densified glassy SiO$_{2}$, reaction Si-O + H2O → Si-OH + H-O of one molecule with one Si-O bond, mean from a sample of 3 typical bonds
functional: PBE0-D3(BJ) on r2SCAN+rVV10 geometries
remark: barely checked against measurements; the glass is a bond-switching model; probably about 0.2 eV too low, to judge by coupled cluster on molecules; at some sites the attacked bond doesn't fully break
relative TS energy ΔE$_{TS}$ (w.r.t. the gas-phase reactant and guest-free glass): 1.71 eV